Formula, Space group, Method, Remark, Magnetic moment [μ_B/atom]
AgHg2AuSiSeS4, P21, DFT-r2SCAN, -, 0.00
Y3O3ClF2, P-3m1, r2SCAN+rVV10, -, 0.00
Hf₄Ir₇Ge₆, Im-3m, DFT-r2SCAN, -, 0.00
CeTaNb₂C₄, R-3m, DFT-r2SCAN, -, 0.00
KMnW₂O₈, C2/c, DFT-r2SCAN, -, 0.00
BiSbO₄ (bismuth antimonate), Pnna, DFT-HSE06, -, 0.00
CoRh₂Zn, Fm-3m, OFR2, -, 0.94
Cs₂Na, P-3m1, r2SCAN+rVV10, -, 0.04
Sn2Nb2O7, P-1, r2SCAN+rVV10, -, 0.00
KMgTeCl, P2₁/c, r2SCAN+rVV10, -, 0.00
NiGeSe, Pca2₁, DFT-r2SCAN, -, 0.00
defect chalcopyrite CdAl₂Te₄, I-4, r2SCAN+rVV10, -, 0.00
HfSi (hafnium monosilicide), Cmcm, DFT-PBEsol, -, 0.00
SrAlTaO₅, C2/c, DFT-r2SCAN, -, 0.00
Ag3Ge2Si3P6, I-43m, DFT-r2SCAN, -, 0.00
K₇NaSn₈O₁₂, R32, DFT-HSE06, -, 0.00
CuIn₅Al₄F₃₀, P-1, r2SCAN+rVV10, -, 0.00
MgGa₆GeP₈, I-42m, DFT-r2SCAN, -, 0.00
YAlSiTe, P-3m1, r2SCAN+rVV10, -, 0.00
AcRu2Ge2, Fddd, DFT-r2SCAN, -, 0.00
MgRu(SO₄)₂, C2/m, DFT-HSE06, -, 0.00
As₂O₃ (arsenic trioxide), P1, DFT-r2SCAN, -, 0.00
BaBi₂V₄O₁₆, P-3, r2SCAN+rVV10, -, 0.00
La2NiSi, P21/m, DFT-r2SCAN, -, 0.00
cubic rubidium calcium fluoride, -, DFT-r2SCAN, -, 0.00
Ra₂CdO₃, Pnma, r2SCAN+rVV10, -, 0.00
Zr₂Rh₃Ir₃Au₄, P-3m1, DFT-r2SCAN, -, 0.00
Mg₇Be₁₅Ga₂Te₂₄, P1, HSEsol, -, 0.00
Zr₂W₃Re, P4₃32, DFT-r2SCAN, -, 0.00
A-site-ordered perovskite GdCu₃Mn₄O₁₂, -, DFT-r2SCAN, the magnetic order is undecided, 0.15
PrOs4As12, Im-3, DFT-r2SCAN, 4f moments left out, 0.00
Lu4Zr3O10SCl2, Pm, r2SCAN+rVV10, -, 0.00